First-principles data

Task: estimate the binary-encounter-Bethe (BEB) theory on Hartree-Fock orbitals with an ωB97M-V threshold result for gaseous MoH4 (name: molybdenum tetrahydride) (remark: not checked against measurements; Hartree-Fock's electronic state may differ from DFT's).
Answer: σ_ion (total, electron impact, 70 eV) 7.14 Å², σ_ion (total, electron impact, 100 eV) 6.80 Å², σ_ion (total, electron impact, 200 eV) 5.28 Å², σ_ion (total, electron impact, 500 eV) 3.07 Å² and σ_ion (total, electron impact, 1000 eV) 1.85 Å²

Task: estimate the binary-encounter-Bethe (BEB) theory on Hartree-Fock orbitals with an ωB97M-V threshold result for gaseous TeHMe (name: hydrido(methyl)tellurium) (remark: not checked against measurements).
Answer: σ_ion (total, electron impact, 70 eV) 8.72 Å², σ_ion (total, electron impact, 100 eV) 8.05 Å², σ_ion (total, electron impact, 200 eV) 5.93 Å², σ_ion (total, electron impact, 500 eV) 3.29 Å² and σ_ion (total, electron impact, 1000 eV) 1.95 Å²

Task: estimate the binary-encounter-Bethe (BEB) theory on Hartree-Fock orbitals with an ωB97M-V threshold result for gaseous Ir(CO)2 (name: dicarbonyliridium) (remark: not checked against measurements; Hartree-Fock's electronic state may differ from DFT's).
Answer: σ_ion (total, electron impact, 70 eV) 11.0 Å², σ_ion (total, electron impact, 100 eV) 11.0 Å², σ_ion (total, electron impact, 200 eV) 9.19 Å², σ_ion (total, electron impact, 500 eV) 5.64 Å² and σ_ion (total, electron impact, 1000 eV) 3.49 Å²

Q: What does binary-encounter-Bethe (BEB) theory on Hartree-Fock orbitals with an ωB97M-V threshold give for gaseous MoMeF (name: fluoro(methyl)molybdenum) (remark: not checked against measurements; Hartree-Fock's electronic state may differ from DFT's)?
A: The σ_ion (total, electron impact, 70 eV) is 8.92 Å², the σ_ion (total, electron impact, 100 eV) is 8.84 Å², the σ_ion (total, electron impact, 200 eV) is 7.27 Å², the σ_ion (total, electron impact, 500 eV) is 4.42 Å² and the σ_ion (total, electron impact, 1000 eV) is 2.72 Å².

Q: What does binary-encounter-Bethe (BEB) theory on Hartree-Fock orbitals with an ωB97M-V threshold give for gaseous ZnF (name: zinc monofluoride) (remark: not checked against measurements)?
A: The σ_ion (total, electron impact, 70 eV) is 3.76 Å², the σ_ion (total, electron impact, 100 eV) is 3.91 Å², the σ_ion (total, electron impact, 200 eV) is 3.60 Å², the σ_ion (total, electron impact, 500 eV) is 2.52 Å² and the σ_ion (total, electron impact, 1000 eV) is 1.68 Å².

Task: estimate the binary-encounter-Bethe (BEB) theory on Hartree-Fock orbitals with an ωB97M-V threshold result for gaseous PHBr (name: bromohydridophosphorus) (remark: not checked against measurements).
Answer: σ_ion (total, electron impact, 70 eV) 7.99 Å², σ_ion (total, electron impact, 100 eV) 7.41 Å², σ_ion (total, electron impact, 200 eV) 5.47 Å², σ_ion (total, electron impact, 500 eV) 3.03 Å² and σ_ion (total, electron impact, 1000 eV) 1.79 Å²

Task: estimate the binary-encounter-Bethe (BEB) theory on Hartree-Fock orbitals with an ωB97M-V threshold result for gaseous Ir(O)H2 (name: dihydridooxoiridium) (remark: not checked against measurements; Hartree-Fock's electronic state may differ from DFT's).
Answer: σ_ion (total, electron impact, 70 eV) 7.30 Å², σ_ion (total, electron impact, 100 eV) 7.28 Å², σ_ion (total, electron impact, 200 eV) 6.06 Å², σ_ion (total, electron impact, 500 eV) 3.71 Å² and σ_ion (total, electron impact, 1000 eV) 2.29 Å²

Q: What does binary-encounter-Bethe (BEB) theory on Hartree-Fock orbitals with an ωB97M-V threshold give for gaseous SiCl2(SH) (name: dichloro(sulfanyl)silicon) (remark: not checked against measurements)?
A: The σ_ion (total, electron impact, 70 eV) is 12.7 Å², the σ_ion (total, electron impact, 100 eV) is 12.0 Å², the σ_ion (total, electron impact, 200 eV) is 9.14 Å², the σ_ion (total, electron impact, 500 eV) is 5.17 Å² and the σ_ion (total, electron impact, 1000 eV) is 3.08 Å².

Q: What does binary-encounter-Bethe (BEB) theory on Hartree-Fock orbitals with an ωB97M-V threshold give for gaseous SnCl(NMe2) (name: chloro(dimethylamido)tin) (remark: not checked against measurements)?
A: The σ_ion (total, electron impact, 70 eV) is 15.6 Å², the σ_ion (total, electron impact, 100 eV) is 14.8 Å², the σ_ion (total, electron impact, 200 eV) is 11.3 Å², the σ_ion (total, electron impact, 500 eV) is 6.47 Å² and the σ_ion (total, electron impact, 1000 eV) is 3.88 Å².

Q: What does binary-encounter-Bethe (BEB) theory on Hartree-Fock orbitals with an ωB97M-V threshold give for gaseous Sc(NH2)3 (name: triamidoscandium) (remark: not checked against measurements; Hartree-Fock's electronic state may differ from DFT's)?
A: The σ_ion (total, electron impact, 70 eV) is 11.6 Å², the σ_ion (total, electron impact, 100 eV) is 11.4 Å², the σ_ion (total, electron impact, 200 eV) is 9.18 Å², the σ_ion (total, electron impact, 500 eV) is 5.47 Å² and the σ_ion (total, electron impact, 1000 eV) is 3.33 Å².

Task: estimate the binary-encounter-Bethe (BEB) theory on Hartree-Fock orbitals with an ωB97M-V threshold result for gaseous B(CO) (name: carbonylboron) (remark: not checked against measurements).
Answer: σ_ion (total, electron impact, 70 eV) 4.55 Å², σ_ion (total, electron impact, 100 eV) 4.51 Å², σ_ion (total, electron impact, 200 eV) 3.68 Å², σ_ion (total, electron impact, 500 eV) 2.22 Å² and σ_ion (total, electron impact, 1000 eV) 1.37 Å²

Q: What does binary-encounter-Bethe (BEB) theory on Hartree-Fock orbitals with an ωB97M-V threshold give for gaseous GaCl2 (name: gallium dichloride) (remark: not checked against measurements)?
A: The σ_ion (total, electron impact, 70 eV) is 9.04 Å², the σ_ion (total, electron impact, 100 eV) is 8.71 Å², the σ_ion (total, electron impact, 200 eV) is 6.89 Å², the σ_ion (total, electron impact, 500 eV) is 4.14 Å² and the σ_ion (total, electron impact, 1000 eV) is 2.57 Å².

Q: What does binary-encounter-Bethe (BEB) theory on Hartree-Fock orbitals with an ωB97M-V threshold give for gaseous [CuF]2 (name: copper monofluoride dimer) (remark: not checked against measurements; its ionization threshold is unsure; Hartree-Fock's electronic state may differ from DFT's)?
A: The σ_ion (total, electron impact, 70 eV) is 7.27 Å², the σ_ion (total, electron impact, 100 eV) is 7.98 Å², the σ_ion (total, electron impact, 200 eV) is 7.99 Å², the σ_ion (total, electron impact, 500 eV) is 5.93 Å² and the σ_ion (total, electron impact, 1000 eV) is 4.01 Å².

Q: What does binary-encounter-Bethe (BEB) theory on Hartree-Fock orbitals with an ωB97M-V threshold give for gaseous SnMe3(GeH3) (name: (germyl)trimethyltin) (remark: not checked against measurements)?
A: The σ_ion (total, electron impact, 70 eV) is 17.5 Å², the σ_ion (total, electron impact, 100 eV) is 16.5 Å², the σ_ion (total, electron impact, 200 eV) is 12.5 Å², the σ_ion (total, electron impact, 500 eV) is 7.03 Å² and the σ_ion (total, electron impact, 1000 eV) is 4.19 Å².

Q: What does binary-encounter-Bethe (BEB) theory on Hartree-Fock orbitals with an ωB97M-V threshold give for gaseous YOF (name: fluorooxoyttrium) (remark: not checked against measurements; Hartree-Fock's electronic state may differ from DFT's)?
A: The σ_ion (total, electron impact, 70 eV) is 7.97 Å², the σ_ion (total, electron impact, 100 eV) is 7.98 Å², the σ_ion (total, electron impact, 200 eV) is 6.69 Å², the σ_ion (total, electron impact, 500 eV) is 4.12 Å² and the σ_ion (total, electron impact, 1000 eV) is 2.55 Å².

Q: What does binary-encounter-Bethe (BEB) theory on Hartree-Fock orbitals with an ωB97M-V threshold give for gaseous MoCl(CO)4 (name: tetracarbonylchloromolybdenum) (remark: not checked against measurements; Hartree-Fock's electronic state may differ from DFT's)?
A: The σ_ion (total, electron impact, 70 eV) is 17.3 Å², the σ_ion (total, electron impact, 100 eV) is 17.4 Å², the σ_ion (total, electron impact, 200 eV) is 14.6 Å², the σ_ion (total, electron impact, 500 eV) is 8.98 Å² and the σ_ion (total, electron impact, 1000 eV) is 5.55 Å².

Task: estimate the binary-encounter-Bethe (BEB) theory on Hartree-Fock orbitals with an ωB97M-V threshold result for gaseous SnCl2(NH2) (name: amidodichlorotin) (remark: not checked against measurements).
Answer: σ_ion (total, electron impact, 70 eV) 12.2 Å², σ_ion (total, electron impact, 100 eV) 11.7 Å², σ_ion (total, electron impact, 200 eV) 8.99 Å², σ_ion (total, electron impact, 500 eV) 5.14 Å² and σ_ion (total, electron impact, 1000 eV) 3.08 Å²

Q: What does binary-encounter-Bethe (BEB) theory on Hartree-Fock orbitals with an ωB97M-V threshold give for gaseous HfCl3(NiPr2) (name: trichloro(diisopropylamido)hafnium) (remark: not checked against measurements; Hartree-Fock's electronic state may differ from DFT's)?
A: The σ_ion (total, electron impact, 70 eV) is 29.4 Å², the σ_ion (total, electron impact, 100 eV) is 28.7 Å², the σ_ion (total, electron impact, 200 eV) is 22.8 Å², the σ_ion (total, electron impact, 500 eV) is 13.4 Å² and the σ_ion (total, electron impact, 1000 eV) is 8.08 Å².

Q: What does binary-encounter-Bethe (BEB) theory on Hartree-Fock orbitals with an ωB97M-V threshold give for gaseous SnMe3Ph (name: trimethyl(phenyl)tin) (remark: not checked against measurements)?
A: The σ_ion (total, electron impact, 70 eV) is 25.2 Å², the σ_ion (total, electron impact, 100 eV) is 24.3 Å², the σ_ion (total, electron impact, 200 eV) is 18.9 Å², the σ_ion (total, electron impact, 500 eV) is 10.9 Å² and the σ_ion (total, electron impact, 1000 eV) is 6.59 Å².

Task: estimate the binary-encounter-Bethe (BEB) theory on Hartree-Fock orbitals with an ωB97M-V threshold result for gaseous nBuSH (name: 1-butanethiol) (remark: not checked against measurements).
Answer: σ_ion (total, electron impact, 70 eV) 14.6 Å², σ_ion (total, electron impact, 100 eV) 14.1 Å², σ_ion (total, electron impact, 200 eV) 11.0 Å², σ_ion (total, electron impact, 500 eV) 6.34 Å² and σ_ion (total, electron impact, 1000 eV) 3.81 Å²

Task: estimate the binary-encounter-Bethe (BEB) theory on Hartree-Fock orbitals with an ωB97M-V threshold result for gaseous SiH2(NCO) (name: dihydrido(isocyanato)silicon) (remark: not checked against measurements).
Answer: σ_ion (total, electron impact, 70 eV) 7.73 Å², σ_ion (total, electron impact, 100 eV) 7.62 Å², σ_ion (total, electron impact, 200 eV) 6.16 Å², σ_ion (total, electron impact, 500 eV) 3.67 Å² and σ_ion (total, electron impact, 1000 eV) 2.24 Å²

Task: estimate the binary-encounter-Bethe (BEB) theory on Hartree-Fock orbitals with an ωB97M-V threshold result for gaseous PMe3 (name: trimethylphosphine) (remark: not checked against measurements).
Answer: σ_ion (total, electron impact, 70 eV) 12.6 Å², σ_ion (total, electron impact, 100 eV) 12.0 Å², σ_ion (total, electron impact, 200 eV) 9.27 Å², σ_ion (total, electron impact, 500 eV) 5.31 Å² and σ_ion (total, electron impact, 1000 eV) 3.19 Å²

Q: What does binary-encounter-Bethe (BEB) theory on Hartree-Fock orbitals with an ωB97M-V threshold give for gaseous Si(NCO)3 (name: tris(isocyanato)silicon) (remark: not checked against measurements)?
A: The σ_ion (total, electron impact, 70 eV) is 13.5 Å², the σ_ion (total, electron impact, 100 eV) is 13.8 Å², the σ_ion (total, electron impact, 200 eV) is 11.8 Å², the σ_ion (total, electron impact, 500 eV) is 7.36 Å² and the σ_ion (total, electron impact, 1000 eV) is 4.57 Å².

Task: estimate the binary-encounter-Bethe (BEB) theory on Hartree-Fock orbitals with an ωB97M-V threshold result for gaseous Si(OMe)3(StBu) (name: (tert-butanethiolato)trimethoxysilane) (remark: not checked against measurements).
Answer: σ_ion (total, electron impact, 70 eV) 28.6 Å², σ_ion (total, electron impact, 100 eV) 28.2 Å², σ_ion (total, electron impact, 200 eV) 22.7 Å², σ_ion (total, electron impact, 500 eV) 13.5 Å² and σ_ion (total, electron impact, 1000 eV) 8.21 Å²

Q: What does binary-encounter-Bethe (BEB) theory on Hartree-Fock orbitals with an ωB97M-V threshold give for gaseous NiCl2(AsH3) (name: (arsine)dichloronickel) (remark: not checked against measurements; its ionization threshold is unsure; Hartree-Fock's electronic state may differ from DFT's)?
A: The σ_ion (total, electron impact, 70 eV) is 13.6 Å², the σ_ion (total, electron impact, 100 eV) is 13.1 Å², the σ_ion (total, electron impact, 200 eV) is 10.4 Å², the σ_ion (total, electron impact, 500 eV) is 6.21 Å² and the σ_ion (total, electron impact, 1000 eV) is 3.82 Å².

Q: What does binary-encounter-Bethe (BEB) theory on Hartree-Fock orbitals with an ωB97M-V threshold give for gaseous SnMeBr2 (name: dibromo(methyl)tin) (remark: not checked against measurements)?
A: The σ_ion (total, electron impact, 70 eV) is 14.6 Å², the σ_ion (total, electron impact, 100 eV) is 13.6 Å², the σ_ion (total, electron impact, 200 eV) is 10.1 Å², the σ_ion (total, electron impact, 500 eV) is 5.66 Å² and the σ_ion (total, electron impact, 1000 eV) is 3.36 Å².

Task: estimate the binary-encounter-Bethe (BEB) theory on Hartree-Fock orbitals with an ωB97M-V threshold result for gaseous InH2(tBu) (name: (tert-butyl)dihydridoindium) (remark: not checked against measurements).
Answer: σ_ion (total, electron impact, 70 eV) 15.7 Å², σ_ion (total, electron impact, 100 eV) 15.2 Å², σ_ion (total, electron impact, 200 eV) 12.2 Å², σ_ion (total, electron impact, 500 eV) 7.23 Å² and σ_ion (total, electron impact, 1000 eV) 4.42 Å²

Task: estimate the binary-encounter-Bethe (BEB) theory on Hartree-Fock orbitals with an ωB97M-V threshold result for gaseous Ta(NtBu)F2 (name: (tert-butylimido)difluorotantalum) (remark: not checked against measurements; Hartree-Fock's electronic state may differ from DFT's).
Answer: σ_ion (total, electron impact, 70 eV) 17.7 Å², σ_ion (total, electron impact, 100 eV) 17.7 Å², σ_ion (total, electron impact, 200 eV) 14.7 Å², σ_ion (total, electron impact, 500 eV) 8.92 Å² and σ_ion (total, electron impact, 1000 eV) 5.49 Å²

Q: What does binary-encounter-Bethe (BEB) theory on Hartree-Fock orbitals with an ωB97M-V threshold give for gaseous As(iPr)Cl2 (name: dichloro(isopropyl)arsine) (remark: not checked against measurements)?
A: The σ_ion (total, electron impact, 70 eV) is 17.4 Å², the σ_ion (total, electron impact, 100 eV) is 16.8 Å², the σ_ion (total, electron impact, 200 eV) is 13.0 Å², the σ_ion (total, electron impact, 500 eV) is 7.49 Å² and the σ_ion (total, electron impact, 1000 eV) is 4.50 Å².

Task: estimate the binary-encounter-Bethe (BEB) theory on Hartree-Fock orbitals with an ωB97M-V threshold result for gaseous Rh(PF3)2 (name: bis(trifluorophosphine)rhodium) (remark: not checked against measurements; its ionization threshold is unsure; Hartree-Fock's electronic state may differ from DFT's).
Answer: σ_ion (total, electron impact, 70 eV) 14.6 Å², σ_ion (total, electron impact, 100 eV) 15.3 Å², σ_ion (total, electron impact, 200 eV) 13.8 Å², σ_ion (total, electron impact, 500 eV) 8.94 Å² and σ_ion (total, electron impact, 1000 eV) 5.66 Å²

Task: estimate the binary-encounter-Bethe (BEB) theory on Hartree-Fock orbitals with an ωB97M-V threshold result for gaseous SeMeCl (name: chloro(methyl)selenium) (remark: not checked against measurements).
Answer: σ_ion (total, electron impact, 70 eV) 10.2 Å², σ_ion (total, electron impact, 100 eV) 9.69 Å², σ_ion (total, electron impact, 200 eV) 7.38 Å², σ_ion (total, electron impact, 500 eV) 4.18 Å² and σ_ion (total, electron impact, 1000 eV) 2.50 Å²

Q: What does binary-encounter-Bethe (BEB) theory on Hartree-Fock orbitals with an ωB97M-V threshold give for gaseous SiMe3(NH2) (name: aminotrimethylsilane) (remark: not checked against measurements)?
A: The σ_ion (total, electron impact, 70 eV) is 14.5 Å², the σ_ion (total, electron impact, 100 eV) is 14.1 Å², the σ_ion (total, electron impact, 200 eV) is 11.0 Å², the σ_ion (total, electron impact, 500 eV) is 6.40 Å² and the σ_ion (total, electron impact, 1000 eV) is 3.86 Å².